DFT results

Crystal, System, Theory, Remark, Result
gas-phase reaction NiCl2(cod) → NiCl(cod) + Cl, "cod: 1,5-cyclooctadiene", a collision-limit estimate on ωB97M(2)//PBE0-D3(BJ), not checked against measurements; far from the other functionals; a ground state's spin is unsure, upper-limit estimate of log10(k_∞ / s⁻¹) at T = 200 °C -5.0; upper-limit estimate of log10(k_∞ / s⁻¹) at T = 300 °C -1.2; upper-limit estimate of log10(k_∞ / s⁻¹) at T = 400 °C 1.4
the gas-phase reaction MoO2(OMe)2 → MoO2(OMe) + OMe, -, a collision-limit estimate on CCSD(T)//PBE0-D3(BJ), not checked against measurements, upper-limit estimate of log10(k_∞ / s⁻¹) at T = 200 °C -25.2; upper-limit estimate of log10(k_∞ / s⁻¹) at T = 300 °C -17.4; upper-limit estimate of log10(k_∞ / s⁻¹) at T = 400 °C -11.9
gas-phase reaction RhCp(CO)(py) → RhCp(CO) + pyridine, py: pyridine, a collision-limit estimate on ωB97M-V//PBE0-D3(BJ), not checked against measurements; a ground state's spin is unsure, upper-limit estimate of log10(k_∞ / s⁻¹) at T = 200 °C 3.2; upper-limit estimate of log10(k_∞ / s⁻¹) at T = 300 °C 5.9; upper-limit estimate of log10(k_∞ / s⁻¹) at T = 400 °C 7.8
gas-phase reaction TiEt(OMe)3 → TiEt(OMe)2 + OMe, -, a collision-limit estimate on ωB97M(2)//PBE0-D3(BJ), not checked against measurements, upper-limit estimate of log10(k_∞ / s⁻¹) at T = 200 °C -28.3; upper-limit estimate of log10(k_∞ / s⁻¹) at T = 300 °C -19.9; upper-limit estimate of log10(k_∞ / s⁻¹) at T = 400 °C -14.0
the gas-phase reaction ZnMeCl → ZnMe + Cl, -, a collision-limit estimate on r2SCAN-D4//PBE0-D3(BJ), not checked against measurements, upper-limit estimate of log10(k_∞ / s⁻¹) at T = 200 °C -33.5; upper-limit estimate of log10(k_∞ / s⁻¹) at T = 300 °C -24.7; upper-limit estimate of log10(k_∞ / s⁻¹) at T = 400 °C -18.6
gas-phase reaction BMe3(NH2Me) → BMe3 + MeNH2, -, a collision-limit estimate on PBE0-D3(BJ), not checked against measurements; at the collision or kT/h limit, upper-limit estimate of log10(k_∞ / s⁻¹) at T = 400 °C 13.1
the gas-phase reaction ZnCl(OH) → ZnCl + OH, -, a collision-limit estimate on ωB97M-V//PBE0-D3(BJ), not checked against measurements, upper-limit estimate of log10(k_∞ / s⁻¹) at T = 200 °C -27.2; upper-limit estimate of log10(k_∞ / s⁻¹) at T = 300 °C -19.5; upper-limit estimate of log10(k_∞ / s⁻¹) at T = 400 °C -14.0
gas-phase reaction BiH2(iBu) → BiH2 + iBu, -, a collision-limit estimate on PBE0-D3(BJ), not checked against measurements, upper-limit estimate of log10(k_∞ / s⁻¹) at T = 200 °C -2.1; upper-limit estimate of log10(k_∞ / s⁻¹) at T = 300 °C 1.5; upper-limit estimate of log10(k_∞ / s⁻¹) at T = 400 °C 4.1
gas-phase reaction ZnMe(NCO) → ZnMe + NCO, -, a collision-limit estimate on PBE0-D3(BJ), not checked against measurements, upper-limit estimate of log10(k_∞ / s⁻¹) at T = 200 °C -30.7; upper-limit estimate of log10(k_∞ / s⁻¹) at T = 300 °C -22.2; upper-limit estimate of log10(k_∞ / s⁻¹) at T = 400 °C -16.2
gas-phase reaction V(NtBu)Me3 → V(NtBu)Me2 + Me, -, a collision-limit estimate on r2SCAN-D4//PBE0-D3(BJ), not checked against measurements, upper-limit estimate of log10(k_∞ / s⁻¹) at T = 200 °C -8.6; upper-limit estimate of log10(k_∞ / s⁻¹) at T = 300 °C -3.9; upper-limit estimate of log10(k_∞ / s⁻¹) at T = 400 °C -0.6
gas-phase reaction Mo(OEt)5 → Mo(OEt)4 + OEt, -, a collision-limit estimate on ωB97M-V//PBE0-D3(BJ), not checked against measurements, upper-limit estimate of log10(k_∞ / s⁻¹) at T = 200 °C -11.1; upper-limit estimate of log10(k_∞ / s⁻¹) at T = 300 °C -5.5; upper-limit estimate of log10(k_∞ / s⁻¹) at T = 400 °C -1.5
gas-phase reaction Y(NMe2)3 → Y(NMe2)2 + NMe2, -, a collision-limit estimate on PBE0-D3(BJ), not checked against measurements, upper-limit estimate of log10(k_∞ / s⁻¹) at T = 200 °C -16.5; upper-limit estimate of log10(k_∞ / s⁻¹) at T = 300 °C -10.2; upper-limit estimate of log10(k_∞ / s⁻¹) at T = 400 °C -5.8
gas-phase reaction Sb(OtBu)3 → Sb(OtBu)2 + OtBu, -, a collision-limit estimate on CCSD(T)//PBE0-D3(BJ), not checked against measurements, upper-limit estimate of log10(k_∞ / s⁻¹) at T = 200 °C -15.9; upper-limit estimate of log10(k_∞ / s⁻¹) at T = 300 °C -9.5; upper-limit estimate of log10(k_∞ / s⁻¹) at T = 400 °C -5.0
gas-phase reaction InH2(CF3) → InH(CF3) + H, -, a collision-limit estimate on ωB97M(2)//PBE0-D3(BJ), not checked against measurements, upper-limit estimate of log10(k_∞ / s⁻¹) at T = 200 °C -16.5; upper-limit estimate of log10(k_∞ / s⁻¹) at T = 300 °C -10.8; upper-limit estimate of log10(k_∞ / s⁻¹) at T = 400 °C -6.7
the gas-phase reaction ZnH(NiPr2) → ZnH + NiPr2, -, a collision-limit estimate on CCSD(T)//PBE0-D3(BJ), not checked against measurements, upper-limit estimate of log10(k_∞ / s⁻¹) at T = 200 °C -18.2; upper-limit estimate of log10(k_∞ / s⁻¹) at T = 300 °C -11.9; upper-limit estimate of log10(k_∞ / s⁻¹) at T = 400 °C -7.4
the gas-phase reaction TeH(SiH3) → TeH + SiH3, -, a collision-limit estimate on ωB97M(2)//PBE0-D3(BJ), not checked against measurements; spin-orbit coupling is treated only roughly, upper-limit estimate of log10(k_∞ / s⁻¹) at T = 200 °C -12.4; upper-limit estimate of log10(k_∞ / s⁻¹) at T = 300 °C -7.4; upper-limit estimate of log10(k_∞ / s⁻¹) at T = 400 °C -3.8
gas-phase reaction PCl2(NMe2) → PCl2 + NMe2, -, a collision-limit estimate on CCSD(T)//PBE0-D3(BJ), not checked against measurements, upper-limit estimate of log10(k_∞ / s⁻¹) at T = 200 °C -14.3; upper-limit estimate of log10(k_∞ / s⁻¹) at T = 300 °C -8.4; upper-limit estimate of log10(k_∞ / s⁻¹) at T = 400 °C -4.3
the gas-phase reaction BH2Br → BH2 + Br, -, a collision-limit estimate on ωB97M-V//PBE0-D3(BJ), not checked against measurements, upper-limit estimate of log10(k_∞ / s⁻¹) at T = 200 °C -32.3; upper-limit estimate of log10(k_∞ / s⁻¹) at T = 300 °C -23.8; upper-limit estimate of log10(k_∞ / s⁻¹) at T = 400 °C -17.8
the gas-phase reaction InH2Me → InH2 + Me, -, a collision-limit estimate on r2SCAN-D4//PBE0-D3(BJ), not checked against measurements, upper-limit estimate of log10(k_∞ / s⁻¹) at T = 200 °C -9.6; upper-limit estimate of log10(k_∞ / s⁻¹) at T = 300 °C -4.9; upper-limit estimate of log10(k_∞ / s⁻¹) at T = 400 °C -1.6
gas-phase reaction SnMe3(NEt2) → SnMe2(NEt2) + Me, -, a collision-limit estimate on ωB97M(2)//PBE0-D3(BJ), not checked against measurements, upper-limit estimate of log10(k_∞ / s⁻¹) at T = 200 °C -12.9; upper-limit estimate of log10(k_∞ / s⁻¹) at T = 300 °C -7.4; upper-limit estimate of log10(k_∞ / s⁻¹) at T = 400 °C -3.6
the gas-phase reaction AlMe3 → AlMe2 + Me, -, a collision-limit estimate on ωB97M(2)//PBE0-D3(BJ), not checked against measurements, upper-limit estimate of log10(k_∞ / s⁻¹) at T = 200 °C -20.8; upper-limit estimate of log10(k_∞ / s⁻¹) at T = 300 °C -14.0; upper-limit estimate of log10(k_∞ / s⁻¹) at T = 400 °C -9.2
the gas-phase reaction AsH2I → AsH2 + I, -, a collision-limit estimate on PBE0-D3(BJ), not checked against measurements, upper-limit estimate of log10(k_∞ / s⁻¹) at T = 200 °C -6.7; upper-limit estimate of log10(k_∞ / s⁻¹) at T = 300 °C -2.8; upper-limit estimate of log10(k_∞ / s⁻¹) at T = 400 °C -0.1
the gas-phase reaction Si(SiMe3)4 → Si(SiMe3)3 + SiMe3, -, a collision-limit estimate on ωB97M-V//PBE0-D3(BJ), not checked against measurements, upper-limit estimate of log10(k_∞ / s⁻¹) at T = 200 °C -15.3; upper-limit estimate of log10(k_∞ / s⁻¹) at T = 300 °C -8.9; upper-limit estimate of log10(k_∞ / s⁻¹) at T = 400 °C -4.4
gas-phase reaction Sn(NCO)4 → Sn(NCO)3 + NCO, -, a collision-limit estimate on ωB97M-V//PBE0-D3(BJ), not checked against measurements, upper-limit estimate of log10(k_∞ / s⁻¹) at T = 200 °C -20.4; upper-limit estimate of log10(k_∞ / s⁻¹) at T = 300 °C -13.7; upper-limit estimate of log10(k_∞ / s⁻¹) at T = 400 °C -9.0